Simulation summary

Crystal & Space group & System & Method & Remark & Isotropic hyperfine constant a_iso of rhodium-103 [MHz] & Anisotropic ¹⁰³Rh hyperfine constant b (A∥ = a + 2b) [MHz] \\
\hline
4H-carborundum & - & interstitial Rh (Rh_i), 4H polytype, charge 0, spin 1/2, about C1 symmetry, nucleus: Rh with 4 C at 1.96 to 2.21 Å and 6 Si at 2.14 to 2.57 Å, part of the defect, 1.96 Å from the atom with the most spin & HSE06 hybrid DFT & transition-metal guests' couplings missed their lab check; the orbital term is left out, and may be large & 22.9 & 9.84 \\
monoclinic HfO2 & P21/c & Rh on Hf's site, charge 0, spin 1/2, about C1 symmetry, nucleus: Rh with 6 O at 1.91 to 2.17 Å, part of the defect and with the most spin & HSE06 hybrid DFT & transition-metal guests' couplings missed their lab check; the orbital term is left out, and may be large & 39.3 & 21.3 \\